DFT results

amorphous ternary oxide containing indium and zinc in a mole ratio of 2 to 1, O atom (bonded to 2 In and 2 Zn; 3.50 Å from the defect) at interstitial H (charge +1; as a hydroxyl; nearest metals Zn at 2.3 Å, In at 2.6 Å, In at 2.7 Å, In at 2.7 Å and In at 2.8 Å) / r2SCAN meta-GGA (remark: such values missed their lab check; a learned potential made the glass; the structure isn't a minimum in HSE06) / electric quadrupole coupling constant C_Q of the O-17 nucleus: -2.14 MHz / asymmetry parameter η of the electric field gradient tensor: 0.72